Calculated properties

Crystal & Case & Theory & Remark & ΔE_elec of reaction [eV] & Reaction Gibbs energy at 200 °C with all gaseous species at partial pressures of 1 bar [eV] & Reaction Gibbs energy at 300 °C with all gaseous species at partial pressures of 1 bar [eV] & Reaction Gibbs energy at 400 °C with all gaseous species at partial pressures of 1 bar [eV] \\
\hline
the reaction Ir(CH2CHCHCH2)Cp(g) + 4/3 O3(g) → Ir(s) + CpH(g) + 5/6 CH2CHCHCH2(g) + 2/3 CO2(g) + 4/3 O2(g) & - & r2SCAN+rVV10//rev-vdW-DF2 & this method missed its lab check, putting depositions too far uphill & -5.60 & -6.82 & -7.07 & -7.32 \\
the reaction 2 Ni(dmap)2(g) + 13 AlH(CH3)2(g) → Ni2Al3(s) + 4 Al(dmap)(CH3)2(g) + 6 Al(CH3)3(g) + 13/2 H2(g) & dmap: 1-dimethylamino-2-propoxide & rev-vdW-DF2 & this method missed its lab check, putting depositions too far uphill & -17.12 & -16.07 & -15.93 & -15.79 \\
the reaction Zr(N(CH3)2)3Cp(g) + 4 SiH3Cl(g) → ZrSi2(s) + CpH(g) + 3 CH3NCH2(g) + 2 SiCl2(g) + 7 H2(g) & - & RPBE//rev-vdW-DF2 & this method missed its lab check, putting depositions too far uphill & 5.71 & -0.02 & -1.05 & -2.10 \\
reaction 2 MoBr4(g) + 8/3 (CH3)2NNH2(g) → Mo2N(s) + 8/3 CH3NCH2(g) + 5/6 N2(g) + 8 HBr(g) & - & optB88-vdW//rev-vdW-DF2 & this method missed its lab check, putting depositions too far uphill & 2.39 & -3.17 & -4.09 & -5.01 \\